First-principles data

RPBE//rev-vdW-DF2 predicts that the reaction CH2C(C)CCHCHC* → CCHCHC* + CH2CC* on Ru(0001) has an activation energy (E<sub>a</sub>) relative to the adsorbed reactant state of 0.55 eV.
rev-vdW-DF2 gives cyclo[C(C)CHCHCHCH]_ad → CHCHCHCHCC_ad on the (110) surface of Mo (remark: this method missed its lab check) an activation energy (E<sub>a</sub>) relative to the adsorbed reactant state of 0.40 eV.
r2SCAN+rVV10//rev-vdW-DF2 predicts that NH<sub>2</sub>NH* dissociation to NHNH* + H* at the (111) surface of rhodium (remark: the same calculation in rev-vdW-DF2 missed its lab check; the slab's lower magnetic state isn't used) has an activation energy (E<sub>a</sub>) relative to the adsorbed reactant state of 1.15 eV.
optB88-vdW//rev-vdW-DF2 gives the reaction CH2NH* → CH2N* + H* on Si-terminated Mo3Si(110) (remark: the same calculation in rev-vdW-DF2 missed its lab check) an activation energy (E<sub>a</sub>) relative to the adsorbed reactant state of 1.34 eV and a TS energy vs. gas-phase reactant of -0.32 eV.